First-principles data

With hybrid DFT (HSE06), we obtain for Zn$_3$S$_2$Te (0 1 0) (Imm2) (11.9 Å film) a calculated smallest direct gap of 2.246 eV.
Calculations on Co on the Cu site in orthorhombic copper germanate (Pmma) (1 in 6) with r²SCAN+rVV10 (remark: not the ground state; doubtful) yield a substitutional energy of -0.53 eV.
With DFT (PBEsol), we obtain for Bi on the Cd site in Cd$_2$MnSbO$_6$ (C2/m) (1 in 8) (remark: not the ground state) a net magnetic moment of the simulation cell (spin only) of 17 μ_B and a max. atomic spin moment m$_s$ of 3.554 μ_B.
Calculations on CdHg$_2$Se$_2$Te (Cm) with r²SCAN0 yield a calculated largest spacing between adjacent energy levels near the Fermi level of 1.265 eV and a calculated HOMO-LUMO gap of 1.265 eV.
Calculations on Tl$_4$InBr$_5$ (1 0 0) (I4/m) (10.3 Å film) with hybrid DFT (HSE06) yield a mean nearest-neighbour (NN) spacing of 3.162 angstrom, a film thickness (nucleus to nucleus) of 9.458 angstrom and a separation of the closest pair of atoms of 3.124 angstrom.
Calculations on HfCuGaAl (Pmmm) with r²SCAN+SOC yield a DOS within ~0.4 eV of E$_F$ of 0.333 states/eV per atom.
Calculations on a neutral P vacancy in CeZnPO (R-3m) (32-atom cell, from the pure elements) with DFT (PBEsol) yield a defect formation enthalpy ΔH$_f$ of 2.59 eV.
Calculations on In on the Zn site in RuZn$_6$ (Fm$\bar{3}$m) (1 in 24) with DFT (PBEsol) yield a substitutional energy of 0.67 eV.
With DFT (r2SCAN), we obtain for CaGaI$_3$ (1 1 0) (C2/m) (12.9 Å film) a calculated smallest direct gap of 3.497 eV.
Calculations on Ru substituting for Cu (site 1 of 3) in Cu2C3S3 (P-1) (1 in 8) with DFT-LDA yield a DOS within ~0.4 eV of E$_F$ of 0.279 states/eV per atom, a spin polarisation of the electronic states near the Fermi level of -6.66 %, a net magnetic moment of the simulation cell (spin only) of 1.006 μ_B and a max. atomic spin moment m$_s$ of 0.693 μ_B.
Calculations on the (110) surface of MnCo3Al4 (P4/mmm) (4.0 Å film) with PBEsol+DMFT yield a maximum PM-phase persistent d-shell moment of 3.091 μ_B and a max. instantaneous d moment of 3.330 μ_B.
With HSE06+D3(BJ), we obtain for a sheet of HfSn4S9Se (Cm) (1 layer) (remark: doubtful: it includes the strain energy of another functional's geometry) an enthalpy of formation of -0.70 eV/atom.
With SOGGA11, we obtain for As substituting for S in Be2SSe (I-42d) (1 in 8) (remark: doubtful) a net magnetic moment of the simulation cell (spin only) of 0.329 μ_B and a max. atomic spin moment m$_s$ of 0.081 μ_B.
With vdW-DF2, we obtain for Zr4IrPtNi2Ge8 (Cm) (remark: doubtful: it includes the strain energy of another functional's geometry) a mixing energy relative to Zr$_2$PtNiGe$_4$ and Zr$_2$IrNiGe$_4$ in the Pm structure of -1.698 meV/atom.
Calculations on Nb on the Zr site in cubic zirconium trialuminide (1 in 8) with DFT (PBEsol) yield a DOS within ~0.4 eV of E$_F$ of 0.455 states/eV per atom.
With DFT-LDA, we obtain for LiAgHgBr$_4$ (I$\bar{4}$) a directionally averaged hole effective mass (harmonic mean) of 0.617 m_e and a mixing energy relative to Li$_2$HgBr$_4$ and Ag$_2$HgBr$_4$ in the I$\bar{4}$ structure of 0.182 meV/atom.
Calculations on CdZn2STe2 (I-4m2) with DFT (PBEsol) yield an electron effective mass of 0.08 m_e.
With SevenNet-0 (machine-learned potential), we obtain for Ca$_2$RhN$_2$ (I4/mmm) a softest optical mode frequency at q = 0 (negative if unstable) of 113.5 1/cm.
Calculations on Bi on the Sb site (site 2 of 3) in Co$_4$AsSb$_3$ (Pmm2) (1 in 12) with DFT (r2SCAN) yield a DOS within ~0.4 eV of E$_F$ of 0.663 states/eV per atom.
Calculations on zinc-blende indium phosphide (1 1 0) (F$\bar{4}$3m) (14.5 Å film) with hybrid DFT (HSE06) yield a surface energy σ of 0.69 J m⁻². In experiments on it, the surface energy is 0.86 J/m² ((110) face, fracture surface energy).
Calculations on MgAg$_2$GeO$_4$ (1 0 0) (I$\bar{4}$) (12.5 Å film) with DFT (r2SCAN) yield a conduction band minimum below the vacuum level of 5.36 eV.
Calculations on ScHfIrPd (F$\bar{4}$3m) with DFT (PBEsol) yield a DOS within ~0.4 eV of E$_F$ of 0.657 states/eV per atom.
Calculations on Zr$_2$TeSe$_3$ (Pmn2$_1$) with r²SCAN+D3(BJ) yield an enthalpy of formation of -1.43 eV/atom.
With r²SCAN+D3(BJ), we obtain for a 2D slab of Hf$_2$SiAsTe$_2$ (P$\bar{4}$m2) (1 layer) a DOS within ~0.2 eV of E$_F$ of 0.206 states/eV per atom.
With DFT-LDA, we obtain for Ta on the Nb site (next to 5 Nb and 3 W) in Nb$_4$W$_3$ (R$\bar{3}$m) (1 in 16) a DOS within ~0.4 eV of E$_F$ of 0.854 states/eV per atom.
Calculations on Ag$_5$Cu$_4$ (Fmm2) with hybrid DFT (HSE06) (remark: doubtful: it includes the strain energy of another functional's geometry) yield an enthalpy of formation of 0.07 eV/atom.
With DFT (PBEsol), we obtain for Hg on the Al site in HfNb$_2$Al$_2$ (P4/mbm) (1 in 12) a substitutional energy of 1.47 eV.
Calculations on Cs8AgAuBr6 (Immm) with DFT (PBEsol) yield an electron effective mass of 0.58 m_e.
Calculations on a neutral Y vacancy (next to 8 Mg and 6 Y) in Mg2Y3Sc (P4/mmm) (54-atom cell, from the pure elements) with DFT (r2SCAN) yield a defect formation enthalpy ΔH$_f$ of 1.87 eV.
With TM, we obtain for θ-Al$_2$Cu (I4/mcm) a DOS within ~0.4 eV of E$_F$ of 0.342 states/eV per atom.
With hybrid DFT (HSE06), we obtain for Zr4Al (I4/m) (remark: doubtful: it includes the strain energy of another functional's geometry) an enthalpy of formation of -0.16 eV/atom.
With DFT (r2SCAN), we obtain for the (1 0 0) BaMnRhP2 surface (I-4m2, #119) (7.8 Å film) a net spin moment of 0.59 μ_B/atom.